Computed values

formula; space group; functional; formation energy [eV per atom]
Sc2Zr6In; P-6m2; r2SCAN; -0.08
Co2LaB2; I4/mmm; PBE; -0.48
Be5MgSiC4; R3m; r2SCAN; -0.12
SnLiNa2; F-43m; r2SCAN; -0.23
AuPd2BaSb; P4/nmm; r2SCAN; -0.68
NaZn(CO3)(OH); Pc; r2SCAN+rVV10; -1.64
YB3O6 (yttrium metaborate); P21; r2SCAN; -2.94
CuIrNi6; I41/amd; r2SCAN; 0.02
Fe2NaKO4; P21; PBE; -1.52
FeAgKSe2; Cccm; r2SCAN; -0.71
Be3Cu2Se4; P-4m2; r2SCAN; -0.57
Al3Zr5O; P63/mcm; r2SCAN; -1.01
ScKSe2; P-3m1; r2SCAN+rVV10; -1.86
FeVB3; Cmcm; PBE; -0.62
Ti4Cr3YO12; Im-3; r2SCAN+U; -2.94
FeCsSeS; C2/m; r2SCAN+rVV10; -1.05